Task: estimate the r²SCAN+rVV10 on rev-vdW-DF2 geometries result for an ordered monolayer of the phosphonic acid C6H6F9O3P (R-PO(OH)2 → RPO3H* + H*, R = 1H,1H,2H,2H-perfluorohexyl, H* on a surface anion) on bare rutile TiO2(110) (2.09 molecules per nm², 2 per cell) (remark: not checked against measurements; sensitive to the slab's thickness).
Answer: SAM formation energy per molecule vs the unfunctionalized surface and gas-phase precursor (negative if exothermic) -3.46 eV

Q: What does BEEF-vdW on rev-vdW-DF2 geometries give for an ordered monolayer of the phosphonic acid C6H7O3P (R-PO(OH)2 → RPO3* + H2, R = phenyl) on clean Ag(111) single-crystal surface (4.63 molecules per nm², 2 per cell) (remark: not checked against measurements)?
A: The SAM formation energy per molecule vs the unfunctionalized surface and gas-phase precursor (negative if exothermic) is 0.50 eV and the work function of the unfunctionalized surface is 4.65 eV.

Q: What does optB88-vdW on rev-vdW-DF2 geometries give for an ordered monolayer of the sulfonic acid C8H18O3S (R-SO3H → RSO3* + ½ H2, R = octyl) on clean Al(111) single-crystal surface (4.15 molecules per nm², 2 per cell) (remark: not checked against measurements; a thicker slab binds a little more weakly)?
A: The SAM formation energy per molecule vs the unfunctionalized surface and gas-phase precursor (negative if exothermic) is -3.19 eV.

Task: estimate the r²SCAN+rVV10 on rev-vdW-DF2 geometries result for an ordered monolayer of the amine C6H7N (R-NH2 → RNH2*, R = phenyl) on bare Pt(111) (4.28 molecules per nm², 2 per cell) (remark: not checked against measurements; not every molecule is bonded to the surface).
Answer: SAM formation energy per molecule vs the unfunctionalized surface and gas-phase precursor (negative if exothermic) -1.34 eV